Computed values

## model native oxide of Mo: a-MoO3, 4.1 OH nm⁻², reaction [C2H5O]* + Ru(EtCp)2 → EtCp* + [C2H5O]Ru(EtCp) (Ru(EtCp)2 = bis(ethylcyclopentadienyl)ruthenium) at a full inhibitor layer of ethanol (bound by EtOH + OH* → C2H5O* + H2O; 3.4 per nm²), supercell area 1.46 nm², p_gas = 10 Pa
transition-state theory on HSE06-D3(BJ)//r2SCAN+rVV10 results
remark: not checked against measurements; from a constrained structure, not a true saddle; its electronic state is in doubt; one patch of a glass that a learned potential made; the products lie above the transition state; with estimated vibrations
log10 of the site-normalized net reaction rate in s⁻¹ at 250 °C, with competing channels neglected: -19.6

## bare TiN(100) surface, reaction MoO2Cl2 → MoO2Cl* + Cl* at a full inhibitor layer of 1,2-ethanedithiol (bound by ethanedithiol → C2H5S2* + ½ H2; 3.4 per nm²), less one molecule per cell,, supercell area 1.78 nm², p_gas = 10 Pa
transition-state theory on r2SCAN+rVV10 results
remark: not checked against measurements; an unconfirmed saddle; other bonds change too; the product can fall back, so it assumes a further step that takes 1 s; the reference layer relaxed to a lower form; with estimated vibrations
log10 of the site-normalized net reaction rate in s⁻¹ at 250 °C, with competing channels neglected: 3.1
log10 of the site-normalized net reaction rate in s⁻¹ at 400 °C, with competing channels neglected: 3.2
log10 of the site-normalized net reaction rate in s⁻¹ at 550 °C, with competing channels neglected: 2.8

## α-cristobalite SiO2(101) with 4.9 OCH3 per nm², reaction OMe* + RuO4 → RuO4(OMe)* (bound by one of its O in the place of that OMe), 1.63 nm² cell, gas at 10 Pa
transition-state theory on HSE06-D3(BJ)//r2SCAN+rVV10 results
remark: r2SCAN+rVV10 missed its lab check on sticking probabilities; the product can fall back, so it assumes a further step that takes 1 s; with estimated vibrations
log10 of the site-normalized net reaction rate in s⁻¹ at 150 °C, with competing channels neglected: -23.8
log10 of the site-normalized net reaction rate in s⁻¹ at 250 °C, with competing channels neglected: -21.9
log10 of the site-normalized net reaction rate in s⁻¹ at 350 °C, with competing channels neglected: -20.5
log10 of the site-normalized net reaction rate in s⁻¹ at 450 °C, with competing channels neglected: -19.5

## disordered RuO2 layer on Ru(0001), with 3.8 OH per nm² (a model of ruthenium's native oxide), carrying the product of WF6 → WF5* + F* (with further changes of bonds), reaction WF5* + H2 → WHF4* + HF, supercell area 1.57 nm², p_gas = 10 Pa
transition-state theory on rev-vdW-DF2//r2SCAN+rVV10 results
remark: not checked against measurements; its electronic state is in doubt; one patch of a glass that a learned potential made; the precursor's own reaction is doubtful
log10 of the site-normalized net reaction rate in s⁻¹ at 150 °C, with competing channels neglected: -15.4
log10 of the site-normalized net reaction rate in s⁻¹ at 250 °C, with competing channels neglected: -11.9
log10 of the site-normalized net reaction rate in s⁻¹ at 350 °C, with competing channels neglected: -9.6
log10 of the site-normalized net reaction rate in s⁻¹ at 450 °C, with competing channels neglected: -7.9